When GeLi2S4Zn [No. 121] is calculated with rev-vdW-DF2 (remark: doubtful), the directional harmonic mean hole mass ⟨1/mh*⟩⁻¹ is 1.432 m_e. We ran PBEsol on RbSeTl [No. 160] and found that its directional harmonic mean hole mass ⟨1/mh*⟩⁻¹ is 0.847 m_e, its Hill shear modulus is 7.07 GPa, its aggregate Young's modulus Y (VRH) is 18.51 GPa, its elastic modulus C11 is 22.59 GPa and its elastic modulus C12 is 10.32 GPa. When BrHILa [No. 186] is calculated with vdW-DF3-opt1, the directional harmonic mean hole mass ⟨1/mh*⟩⁻¹ is 1.317 m_e, the Hill shear modulus is 15.63 GPa, the aggregate Young's modulus Y (VRH) is 38.78 GPa, the elastic modulus C11 is 77.94 GPa and the elastic modulus C12 is 18.98 GPa. When ordered KI0.25Cl1.75 [No. 1] is calculated with r²SCAN (remark: doubtful), the directional harmonic mean hole mass ⟨1/mh*⟩⁻¹ is 0.939 m_e. We ran PBEsol on BeK2P2Rb2 [No. 160] and found that its directional harmonic mean hole mass ⟨1/mh*⟩⁻¹ is 2.020 m_e, its Hill shear modulus is 8.07 GPa, its aggregate Young's modulus Y (VRH) is 21.04 GPa, its maximum zone-centre vibrational frequency of the computational cell is 853.0 cm^-1, its formation energy referenced to the R-3m phases of Rb4BeP2 and K4BeP2 is 5.654 meV/atom and its VRH Poisson's ratio is 0.303. When Rb3K3Hg3Te2Se [Imm2] is calculated with PBEsol+D3(BJ) (remark: doubtful), the directional harmonic mean hole mass ⟨1/mh*⟩⁻¹ is 0.494 m_e. When KRhSe2 [P-3m1] is calculated with PBEsol, the directional harmonic mean hole mass ⟨1/mh*⟩⁻¹ is 1.293 m_e, the Hill shear modulus is 30.87 GPa, the aggregate Young's modulus Y (VRH) is 78.79 GPa, the elastic modulus C11 is 115.0 GPa and the elastic modulus C12 is 42.93 GPa. When Ba3ZnO4 [Cmmm] is calculated with r2SCAN+D4, the directional harmonic mean hole mass ⟨1/mh*⟩⁻¹ is 0.855 m_e. We ran r2SCAN+D4 on AsMg2O6Sb [No. 63] and found that its directional harmonic mean hole mass ⟨1/mh*⟩⁻¹ is 2.501 m_e and its maximum zone-centre vibrational frequency of the computational cell is 968.9 cm^-1. We ran HSE06 on Ag2CdGeTe4 [No. 82] and found that its directional harmonic mean hole mass ⟨1/mh*⟩⁻¹ is 0.199 m_e. We ran MGGAC on BIn3P4 [No. 25] and found that its directional harmonic mean hole mass ⟨1/mh*⟩⁻¹ is 0.241 m_e. We ran MS0 on ordered Mg0.8Zn0.2O [No. 166] and found that its directional harmonic mean hole mass ⟨1/mh*⟩⁻¹ is 1.248 m_e.